Simulation summary

single Cd atom on a pristine 2D InSe sheet, one monolayer thick and freestanding
functional: rev-vdW-DF2 on r²SCAN+rVV10 geometries
remark: the same calculation in r2SCAN+rVV10 missed its lab check
E_bind at the most favourable binding site, free-atom reference, positive when bound: 0.14 eV
ETS (through-sheet penetration, free atom = 0): 1.55 eV

periclase (MgO), Oᵢ defect, charge +1, spin 1/2, about C2h symmetry, nucleus: Mg with 6 O at 1.97 to 2.12 Å, 2.12 Å from the atom with the most spin, mean of 2 alike
functional: PBEsol on HSE06 geometries
²⁵Mg NQCC: 2.10 MHz
N↑ − N↓ in the atom's Voronoi cell: 0.003 electrons

amorphous indium gallium zinc oxide with an atomic ratio of In:Ga:Zn = 2:1:2, Ga atom (bonded to 5 O; 3.02 Å from the defect) at interstitial H (charge +1; as a hydroxyl; nearest metals In at 2.5 Å, Ga at 2.7 Å, In at 2.7 Å, In at 2.9 Å and Ga at 2.9 Å)
functional: r2SCAN
remark: not checked against measurements; a learned potential made the glass; without the cell's charged background, about 0.2 eV higher per unit of positive charge; with the core hole its sign may differ
Ga 1s XPS binding energy shift (initial-state approximation) referenced to the mean of all Ga sites in the defect-free film: 0.01 eV
initial-state Ga 1s core-level binding energy shift relative to the same atom in the defect-free structure: 0.09 eV

monolayer MoS₂ capped with amorphous HfO₂, O atom (bonded to 3 Hf at 1.96 to 2.19 Å; 2.3 Å from the defect's centre; 1.7 Å into the amorphous HfO2 from the interface) at an O vacancy (charge +2; 2.1 Å into the amorphous HfO2 from the interface) in a stack
functional: HSE06 on HSE06+D3(BJ) geometries
remark: one small model of the interface
IAO partial charge on O in the ground state: -0.76 e

gas-phase dissociative electron attachment e⁻ + SiMe2(OtBu) → SiMe2 + OtBu⁻
functional: B2GP-PLYP-D3(BJ)//ωB97X-D3(BJ)
remark: not checked against measurements
thermodynamic threshold (T = 0 K): 2.08 eV

gas-phase oxidative addition Ru(CH3)Cp(CO) + SiH2Cl2 → Ru(SiH2Cl)(CH3)CpCl(CO)
functional: PW6B95-D3(BJ)//ωB97X-D3(BJ)
remark: the same calculation in ωB97M-V missed its lab check on transition metals' reaction enthalpies; the bond is only partly broken in the product
enthalpy of reaction at 298 K: -97.5 kJ/mol

a-InGaZnO₄ (low density, 5.24 g/cc), metal with the most spin at interstitial H (charge 0; with a neutral H atom or a hole on O)
functional: HSE06 on r²SCAN geometries
remark: a learned potential made the glass; the isotropic part lacks core polarization; such forms are almost never the stable ones; some sites ionize in HSE06
isotropic ⁶⁷Zn hyperfine coupling (mean over 6 sites where that is Zn): -43.0 MHz
isotropic ⁶⁷Zn hyperfine coupling (lowest of 6 sites where that is Zn): -82.0 MHz
isotropic ⁶⁷Zn hyperfine coupling (highest of 6 sites where that is Zn): 5.0 MHz
scatter (1σ) of the isotropic ⁶⁷Zn hyperfine coupling (over 6 sites where that is Zn): 35 MHz

cubic LiRuIn₂ (Fm3̄m, No. 225)
functional: HSE06
remark: not checked against measurements
total Fermi surface area, summed over both spins: 31.4 Å⁻²
Fermi velocity averaged over the Fermi surface: 8.61 ×10⁵ m/s
electronic density of states at the Fermi energy, N(EF): 0.431 states/(eV atom)

gas-phase reaction BiHMe2 → BiMe2 + H
functional: r²SCAN-D4//PBE0-D3(BJ)
remark: not checked against measurements
ΔH_diss(298 K) of the bond: 241.9 kJ/mol

beta-Ga2O3 (C2/m), Se on O's site, in its lowest form at each charge
functional: r2SCAN
remark: not checked against measurements
defect relaxation volume for q = 0: 15.5 Å^3
formation energy sensitivity to equibiaxial tensile strain in the (001) plane for the defect with charge 0, ∂E_form/∂ε: -169 meV/%
dE_f/dε (uniaxial stress ∥ [100], tensile ε > 0, q = 0): -20 meV/%

N on O's site in amorphous In-Ga-Zn oxide (In:Ga:Zn = 3:1:1), at an O site originally bonded to Ga at 1.85 Å, Ga at 1.95 Å, In at 2.16 Å
functional: r2SCAN
remark: a learned potential made the glass; not checked against measurements, and a related check on crystals missed; a single hole may be bound too weakly; one site in one model; in a larger cell the conduction band may take its electrons
transition level ε(0/-) measured down from the CBM: -0.46 eV
transition level ε(0/-) measured from the VBM: 1.41 eV

a 5-atom Rh cluster on Cu(100), unreacted with the surface
functional: RPBE
remark: the same calculation in r2SCAN+rVV10 missed its lab check
energy of the heaped or upright form less the flat-lying form: 0.30 eV